r2SCAN predicts that sodium substituting for zinc (NaZn) in cubic MgZn3Se4 [P-43m] (chemically ordered alloy) has a Bader charge of the Na atom (defect charge -1) of 0.82 e.

r2SCAN gives Na on Nb's site in B-Nb2O5 [C2/c] a Bader charge of the Na atom (defect charge 0) of 0.88 e and a Bader charge of the Na atom (defect charge -4) of 0.87 e.